Calculated properties

1. YRuZn4 [F-43m], neutral Y-on-Zn antisite, 24-atom cell: r2SCAN density of states within about 0.4 eV of the Fermi energy 0.353 states/eV per atom
2. orthorhombic Ga$_3$Pd$_4$La$_2$Si [C222, #21]: r2SCAN density of states within about 0.4 eV of the Fermi energy 0.551 states/eV per atom
3. Nb6FeAs2 [P31m], neutral Nb vacancy (12-fold site), 27-atom cell: PBEsol density of states within about 0.4 eV of the Fermi energy 0.696 states/eV per atom
4. monoclinic W$_3$TaS$_7$Se [Cm, #8], Br$_{S}$ center (site 2 of 7), 1 of 14 replaced: r²SCAN+D3(BJ) (remark: doubtful: the average over energy may be far from the value at the Fermi level itself, and can even change the other way) density of states within about 0.4 eV of the Fermi energy 0.216 states/eV per atom
5. AgF3 [Pnma]: WC density of states within about 0.4 eV of the Fermi energy 0.320 states/eV per atom
6. trigonal Mo$_2$TiWS$_8$ [P3m1, #156], Nb$_{Mo}$ center (site 1 of 2), 1 of 6 replaced: r²SCAN+D3(BJ) density of states within about 0.4 eV of the Fermi energy 0.214 states/eV per atom
7. hexagonal Au$_2$Nb [P6/mmm, #191]: r²SCAN-L density of states within about 0.4 eV of the Fermi energy 0.384 states/eV per atom
8. Ni2AuSn4 [R-3m], Pd substituting for Au, 1 in 4: LDA density of states within about 0.4 eV of the Fermi energy 0.376 states/eV per atom